First-principles data

Calculations on Ba substituting for Ca in CaSc2In3 [P4/mmm] (1 in 4) with GGA-PBEsol yield a density of states within about 0.4 eV of the Fermi energy of 0.709 states/eV per atom.

With MACE-MPA-0 (machine-learned potential), we obtain for Fe9LaY2 [R-3m] a ΔH_f of 0.0 eV atom⁻¹.

Calculations on the (100) surface of AgCo2NiF8 [Cmmm] (9.9 Å film) with r²SCAN (remark: not the ground state) yield a γ_surf of 0.8 J m-2.

Calculations on rocksalt CrN [Fm-3m] with r²SCAN (remark: not the ground state) yield a ΔH_f of -0.7 eV atom⁻¹. Measurements on CrN (Fm-3m) find a formation enthalpy of -118.1 kJ/mol (NaCl type).

With GGA-PBEsol, we obtain for a gallium substitutional on aluminum in AlCrMn2 [P4/mmm] (doped with 12.5% gallium) a density of states within about 0.4 eV of the Fermi energy of 0.909 states/eV per atom, a spin polarization near the Fermi level of -41.26 %, a net spin magnetisation per cell of 6.588 μB and a largest on-site spin moment of 0.720 μB.

With HSE06, we obtain for a (110)-oriented surface of AlInS2 [C2/m] (15.2 Å thick film) an EA of 4.4 eV.

Calculations on a (110) film of HfTiNbSn (about 12 Å thick) with HSE12+SOC yield a workfunction of 4.5 eV.

With GGA-PBEsol, we obtain for a lead substitutional on titanium (14-fold site) in GeN2Ti4 [Cmcm] (sublattice concentration 1/24) a density of states within about 0.4 eV of the Fermi energy of 0.507 states/eV per atom.